Computed values

We ran LDA on Na incorporated on the Ni sublattice (14-fold site) in rhombohedral Ni$_4$Ti$_3$ (R$\bar{3}$) (substituted fraction x = 1/16) (remark: doubtful: it includes the strain energy of another functional's geometry) and found that its substitution energy is 2.8 eV.

When P incorporated on the Ga sublattice in tetragonal Ga$_2$S$_2$Te (I4$_1$md) (substituted fraction x = 1/12) is calculated with MACE-MPA-0 (machine-learned potential), the substitution energy is 2.3 eV.

We ran HSE06 on In incorporated on the Au sublattice (5-fold site) in tetragonal Al$_4$Au$_2$SiY (P4/nmm) (substituted fraction x = 1/8) and found that its substitution energy is 2.6 eV.

When Ta substituting for Ti in Ti2In5 (P4/mbm) (1 in 8) is calculated with TM (remark: doubtful: it includes the strain energy of another functional's geometry), the substitution energy is 0.7 eV.

When O incorporated on the F sublattice (site 1 of 3) in monoclinic BF$_5$Ni (C2/c) (substituted fraction x = 1/20) is calculated with r2SCAN+rVV10 (remark: not the ground state), the substitution energy is 2.9 eV.

When Sc incorporated on the vanadium sublattice in TaV$_2$ Laves phase (Fd$\bar{3}$m) (substituted fraction x = 1/16) is calculated with HSE06 (remark: doubtful: it includes the strain energy of another functional's geometry), the substitution energy is 2.6 eV.

When Pd incorporated on the Au sublattice (4-fold site) in orthorhombic Au$_2$BaGaSi (Cmme) (substituted fraction x = 1/12) is calculated with HSE06, the substitution energy is -0.7 eV.

We ran PBEsol on Cd incorporated on the vanadium sublattice in orthorhombic Ca$_3$N$_3$V (Cmcm) (substituted fraction x = 1/4) and found that its substitution energy is 4.0 eV.

When Ge incorporated on the Al sublattice in L21 AlNbRu$_2$ (substituted fraction x = 1/8) is calculated with PET-MAD-S 1.6 (machine-learned potential), the substitution energy is 1.1 eV.

We ran r2SCAN+SOC on Zn incorporated on the Ta sublattice in rock-salt CTa (Fm$\bar{3}$m) (substituted fraction x = 1/27) and found that its substitution energy is 3.4 eV.

When Sn incorporated on the Mg sublattice in AlB2-type B$_2$Mg (substituted fraction x = 1/24) is calculated with SevenNet-l3i5 (machine-learned potential), the substitution energy is 1.5 eV.

We ran PET-OMat-S (machine-learned potential) on Cu incorporated on the Co sublattice in tetragonal CoIn$_5$Sc (P4/mmm) (substituted fraction x = 1/4) and found that its substitution energy is 0.2 eV.

We ran r2SCAN+rVV10 on P incorporated on the Ni sublattice in rhombohedral LaNiO$_3$ (substituted fraction x = 1/8) (remark: doubtful: it includes the strain energy of another functional's geometry) and found that its substitution energy is -5.5 eV.

We ran PET-OMAD-S (machine-learned potential) on I incorporated on the S sublattice in trigonal Pt$_2$SSe$_5$Ti (P3m1) (substituted fraction x = 1/4) (remark: doubtful: it includes the strain energy of another functional's geometry) and found that its substitution energy is 0.5 eV.

We ran PBEsol on Au substituting for Sc (site 2 of 3) in B-type Sc2O3 (C2/m) (1 in 12) and found that its substitution energy is 9.3 eV.

When Rh substituting for In in chalcopyrite AgInS2 (I-42d) (1 in 8) is calculated with PBEsol, the substitution energy is 2.2 eV.

When Zr incorporated on the Hf sublattice in hexagonal AsHfPTi (P$\bar{6}$m2) (substituted fraction x = 1/8) is calculated with r²SCAN, the substitution energy is -0.3 eV.

We ran r²SCAN on Zn incorporated on the Si sublattice in monoclinic Hf$_2$IrSi$_2$ (C2/m) (substituted fraction x = 1/12) and found that its substitution energy is 1.0 eV.

When Sn incorporated on the Al sublattice (11-fold site) in trigonal Al$_3$Pt$_2$ (P$\bar{3}$m1) (substituted fraction x = 1/27) is calculated with MACE-MPA-0 (machine-learned potential), the substitution energy is 1.3 eV.

When Ge incorporated on the Al sublattice (site 1 of 2) in orthorhombic Al$_3$GaIn$_2$Sb$_6$ (Pmm2) (substituted fraction x = 1/6) is calculated with HSE06 (remark: doubtful: it includes the strain energy of another functional's geometry), the substitution energy is 1.4 eV.

We ran mBEEF on C substituting for O (site 1 of 3) in Ba5Co5O14 (P-3m1) (1 in 14) (remark: doubtful: it includes the strain energy of another functional's geometry) and found that its substitution energy is 6.4 eV.

We ran SCAN+rVV10 on Co incorporated on the Mg sublattice in CaTi2O4-type Al$_2$MgO$_4$ (substituted fraction x = 1/6) (remark: doubtful: it includes the strain energy of another functional's geometry) and found that its substitution energy is 4.0 eV.

When Pb incorporated on the As sublattice (4-fold site) in orthorhombic As$_3$Ir$_4$La$_2$Mn (C222) (substituted fraction x = 1/9) is calculated with r²SCAN (remark: not the ground state), the substitution energy is 1.6 eV.

We ran vdW-DF-cx on N incorporated on the S sublattice (site 4 of 5) in monoclinic PtS$_7$SeSn$_3$ (Cm) (substituted fraction x = 1/14) (remark: doubtful: it includes the strain energy of another functional's geometry) and found that its substitution energy is 2.6 eV.